CuGe2TiO5 in P3m1, #156 was studied in SevenNet-0 (machine-learned potential) (remark: doubtful: it includes the strain energy of another functional's geometry), where its heat of formation equals -1.44 eV per atom.

VWMoSi6 in Fmm2, #42 was studied in AM05 (remark: doubtful: it includes the strain energy of another functional's geometry), where its heat of formation equals -0.58 eV per atom.

NiZnSn2 in P-3m1, #164 was studied in DFT-PBEsol, where its heat of formation equals -0.19 eV per atom.

Zn2Sn2GeO8 in C2/m, #12 was studied in TPSS, where its heat of formation equals -1.61 eV per atom.